Calculated properties

tungsten molybdenum rhenium selenide (W₂MoReSe₈), ultrathin sheet by r2SCAN => work function 3.80 eV
HfSTe [P3m1], sheet, 1 layer by r2SCAN+rVV10+SOC => work function 4.68 eV
Hf2PtCu, (110) film, about 9 Å thick, with Au for the outermost Cu by r2SCAN => work function 4.15 eV
hafnium cobalt palladium germanide (Hf₃CoPd₂Ge₃) [Amm2], (010) slab, t_film = 5.9 Å by LDA => work function 3.68 eV
HfSnSe4, sheet by RPBE => work function 5.88 eV
MoSi [P213], (001) surface, 9.8 Å film by PBE => work function 4.13 eV
tantalum vanadium fluoride (TaVF) [Cm], (010) slab, t_film = 7.6 Å by PBEsol => work function 3.44 eV
Ag, (10-10) film, about 7 Å thick, with Au for the outermost Ag by PBEsol => work function 4.73 eV